r²SCAN predicts that a (02-21)-oriented surface of HfAl2Ge2 in P-3m1 has a work function of 4.32 eV. r2SCAN+U gives tetragonal scheelite BiVO4 in I41/a a net spin moment of 0.00 μ_B/atom. HSE predicts that Y4Mg3S9 in I4_1/amd has a theoretical electronic band gap of 2.97 eV. r2SCAN+rVV10 gives the (0001) surface of HgOS in R-3m (remark: the crystal distorts in a learned potential) an IE (semilocal DFT) of 7.31 eV and an electron affinity (semilocal DFT) of 5.41 eV. r2SCAN+rVV10 gives KSc12Te15 in P-62m a theoretical electronic band gap of 0.00 eV. HSE predicts that Y7Cu16TiO32 in P1 has an enthalpy of formation of -1.70 eV/atom. r²SCAN predicts that RbAg2Se2 in Cm has a net spin moment of 0.00 μ_B/atom. r²SCAN predicts that a (112)-oriented surface of Ca2Bi2O7 in Imma (remark: may be polar) has a surface energy per unit area of 0.98 J m-2. r2SCAN+rVV10 gives a (11-20)-oriented surface of Na3AsO3S in R3c an electron affinity (semilocal DFT) of 1.25 eV and an IE (semilocal DFT) of 5.16 eV. r2SCAN+rVV10 gives RaNiC2 in I-4m2 (no spin) a theoretical electronic band gap of 0.54 eV. r²SCAN predicts that the (010) surface of AgBO2 in Cc has a surface energy per unit area of 0.55 J m-2. r²SCAN predicts that LaAs3O9 in C222_1 has an enthalpy of formation of -1.82 eV/atom.